formula & space group & system & theory & remark & surface energy [J/m²] \\
\hline
CrRh₃ & P6₃/mmc, #194 & (0001)-oriented surface, 4.2-Å-thick slab & DFT (r2SCAN) & doubtful & 2.1 \\
Ti₅Mn₄Cu & P4/mmm, #123 & (110)-oriented surface, 6.3-Å-thick slab & DFT (PBEsol) & doubtful & 2.6 \\
In2GaP2As & Cm & (010) surface, 6.1 Å film & hybrid DFT (HSE06) & - & 0.7 \\
Zr₂InN & R-3m, #166 & (11-20)-oriented surface, 6.5-Å-thick slab & DFT (PBEsol) & - & 1.8 \\
SrPt₂CuSi₂ & P-3m1, #164 & (10-10)-oriented surface, 3.6-Å-thick slab & DFT (PBEsol) & - & 1.7 \\
TlI3 & Pnma & (010) surface, 9.3 Å film & hybrid DFT (HSE06) & - & 0.0 \\
NiCu & Pnma, #62 & (100)-oriented surface, 3.5-Å-thick slab & HSEsol & doubtful: it includes the strain energy of another functional's geometry & 1.7 \\
ordered In₀.₅Ga₀.₅As & I-42d, #122 & (110)-oriented surface, 12.5-Å-thick slab & PBEsol+D3(BJ) & doubtful: it includes the strain energy of another functional's geometry & 0.9 \\
Sr₂In₃Bi₂ & C2/m, #12 & (100)-oriented surface, 5.6-Å-thick slab & DFT (r2SCAN) & - & 0.4 \\
Ta₂W₃ & P4/mmm, #123 & (110)-oriented surface, 9.0-Å-thick slab & DFT (PBEsol) & - & 3.2 \\
PtAgCu2 & I4/mmm & (100) surface, 8.0 Å film & HSE03 & doubtful: it includes the strain energy of another functional's geometry & 1.3 \\
Zr₃CoBi & P2₁/m, #11 & (001)-oriented surface, 13.9-Å-thick slab & AM05 & doubtful: it includes the strain energy of another functional's geometry & 1.4 \\
YOs₂Si₂ & I4/mmm, #139 & (100)-oriented surface, 4.1-Å-thick slab & vdW-DF3-opt1 & doubtful: it includes the strain energy of another functional's geometry & 2.5 \\
Nb₄Sn₃ & I4/mmm, #139 & (101)-oriented surface, 3.5-Å-thick slab & PET-OMat-S (machine-learned potential) & - & 1.5 \\
Mn₂Zr₂CGe₂ & I4/mmm, #139 & (100)-oriented surface, 7.6-Å-thick slab & DFT (r2SCAN) & - & 1.8 \\
Sn₂Ge₃C & Imm2, #44 & (100)-oriented surface, 5.8-Å-thick slab & DFT (r2SCAN) & - & 0.7 \\
VAu₃ & P4/nmm, #129 & (001)-oriented surface, 13.3-Å-thick slab & PET-OMAD-S (machine-learned potential) & - & 1.4 \\
HfWN & P3m1 & (11-20) surface, 4.7 Å film & HSE12s+SOC & doubtful: it includes the strain energy of another functional's geometry & 2.4 \\
CaYPd₄Al₂ & P-6m2, #187 & (11-20)-oriented surface, 10.8-Å-thick slab & SevenNet-0 (machine-learned potential) & - & 1.0 \\
RbMgSbBr₆ & P312, #149 & (11-20)-oriented surface, 3.5-Å-thick slab & SOGGA & doubtful: it includes the strain energy of another functional's geometry & 0.2 \\
TiIrGe & Pnma, #62 & (010)-oriented surface, 5.9-Å-thick slab & DFT (r2SCAN) & - & 2.0 \\
Ba₂Pd₆CuP & R-3m, #166 & (11-20)-oriented surface, 10.2-Å-thick slab & PET-OMat-S (machine-learned potential) & - & 0.8 \\
ordered Cd₀.₇₅Zn₀.₂₅S & R3m, #160 & (11-20)-oriented surface, 8.1-Å-thick slab & hybrid DFT (HSE06) & - & 0.4 \\
Cu3Au-type VIr₃ & - & (311)-oriented surface, 5.7-Å-thick slab & MACE-MPA-0 (machine-learned potential) & - & 3.0 \\